Calculated properties

Crystal & Case & Theory & Remark & Result \\
\hline
amorphous InGaZnO4 (cooled at 3 K/ps) & O atom (bonded to 1 In and 3 Zn at 1.90 to 2.32 Å), defect-free, quenched sample 3 & r2SCAN with semicore states & such values missed their lab check; a learned potential made the glass & electric quadrupole coupling constant C_Q of the O-17 nucleus -1.40 MHz \\
amorphous phase of In-Ga-Zn-O with 1:3:6 cation stoichiometry & O atom (bonded to 1 In, 1 Ga and 2 Zn; 2.84 Å from the defect) at an O vacancy holding one H (charge -1; as H on metal; the missing O was bonded to 1 In, 1 Ga and 2 Zn; nearest metals Ga at 1.9 Å, Zn at 2.0 Å, Zn at 2.3 Å, In at 2.9 Å and Zn at 3.5 Å) & HSE06 on r2SCAN geometries & such values missed their lab check; a learned potential made the glass; it may ionize in a larger cell; metals trap two of the electrons, and in HSE06 such forms are almost never as stable as charge +1 & electric quadrupole coupling constant C_Q of the O-17 nucleus -1.74 MHz \\
amorphous phase of In-Ga-Zn-O with 4:1:1 cation stoichiometry & O atom (bonded to 3 In; to 3 In and 1 Zn without the defect; 2.56 Å from the defect) at an O vacancy (charge +2; the missing O was bonded to 3 In and 1 Zn; nearest metals In at 2.3 Å, In at 2.4 Å, In at 2.4 Å, Zn at 2.7 Å and Ga at 3.6 Å) & r²SCAN & such values missed their lab check; a learned potential made the glass; includes a lasting rearrangement of the glass & electric quadrupole coupling constant C_Q of the O-17 nucleus 5.40 MHz; EFG asymmetry parameter η 0.24 \\
amorphous phase of In-Ga-Zn-O with 2:2:1 cation stoichiometry & O atom (bonded to 1 In, 1 Ga and 1 Zn; 3.50 Å from the defect) at interstitial H (charge -1; as a hydroxyl; nearest metals Ga at 2.4 Å, Zn at 2.6 Å, Zn at 2.6 Å, In at 2.8 Å and Ga at 2.9 Å) & r²SCAN & such values missed their lab check; a learned potential made the glass; it may ionize in a larger cell; metals trap two of the electrons, and in HSE06 such forms are almost never as stable as charge +1 & electric quadrupole coupling constant C_Q of the O-17 nucleus 5.07 MHz; EFG asymmetry parameter η 0.34 \\
amorphous phase of In-Ga-Zn-O with 5:1:3 cation stoichiometry & O atom (bonded to 1 In and 3 Zn; 2.61 Å from the defect) at an O vacancy holding two H (charge 0; as two H on metals; the missing O was bonded to 3 In and 1 Zn; nearest metals In at 2.0 Å, In at 2.5 Å, Zn at 2.5 Å, In at 2.7 Å and In at 2.8 Å) & HSE06 on r2SCAN geometries & such values missed their lab check; a learned potential made the glass; includes a lasting rearrangement of the glass & electric quadrupole coupling constant C_Q of the O-17 nucleus -2.74 MHz \\
amorphous phase of In-Ga-Zn-O with 3:1:2 cation stoichiometry & O atom (bonded to 2 In and 2 Zn at 1.95 to 2.21 Å), defect-free, melt-quenched sample 6 & HSE06 on r2SCAN geometries & such values missed their lab check; a learned potential made the glass & electric quadrupole coupling constant C_Q of the O-17 nucleus 1.67 MHz \\
amorphous In-Ga-Zn oxide (In:Ga:Zn = 2:1:1) & O atom (bonded to 2 In, 1 Ga and 1 Zn at 1.87 to 2.24 Å), defect-free, quenched sample 7 & HSE06 on r2SCAN geometries & such values missed their lab check; a learned potential made the glass & electric quadrupole coupling constant C_Q of the O-17 nucleus -2.83 MHz \\
amorphous phase of In-Ga-Zn-O with 4:2:3 cation stoichiometry & O atom (bonded to 3 In and 1 Ga at 1.86 to 2.28 Å), defect-free, melt-quenched sample 4 & LAK on r2SCAN geometries & such values missed their lab check; a learned potential made the glass & electric quadrupole coupling constant C_Q of the O-17 nucleus 2.52 MHz \\
amorphous In-Ga-Zn oxide (In:Ga:Zn = 5:1:6) & O atom (bonded to 1 In and 3 Zn; 3.60 Å from the defect) at interstitial H (charge +1; as a hydroxyl; nearest metals Zn at 2.5 Å, Zn at 2.6 Å, In at 2.6 Å, In at 2.6 Å and In at 2.8 Å) & LAK on r2SCAN geometries & such values missed their lab check; a learned potential made the glass & electric quadrupole coupling constant C_Q of the O-17 nucleus -2.63 MHz \\
amorphous phase of In-Ga-Zn-O with 2:1:2 cation stoichiometry & O atom (bonded to 2 Ga and 1 Zn at 1.86 to 1.99 Å), defect-free, melt-quenched sample 1 & r2SCAN with semicore states & such values missed their lab check; a learned potential made the glass; the sign means little, as η is near 1 & electric quadrupole coupling constant C_Q of the O-17 nucleus 3.97 MHz \\
In-Ga-O in the amorphous phase (In:Ga at. ratio 1:1) & O atom (bonded to 1 In and 2 Ga at 1.87 to 2.20 Å), defect-free, melt-quenched sample 4 & LAK on r2SCAN geometries & such values missed their lab check; a learned potential made the glass & electric quadrupole coupling constant C_Q of the O-17 nucleus 3.32 MHz \\
amorphous phase of In-Ga-Zn-O with 1:4:1 cation stoichiometry & O atom (bonded to 1 In and 2 Ga; 2.80 Å from the defect) at an O vacancy (charge +2; the missing O was bonded to 1 In and 2 Ga; nearest metals Ga at 2.1 Å, Ga at 2.3 Å, Ga at 2.5 Å, In at 2.9 Å and Ga at 2.9 Å) & HSE06 on r2SCAN geometries & such values missed their lab check; a learned potential made the glass & electric quadrupole coupling constant C_Q of the O-17 nucleus 5.22 MHz \\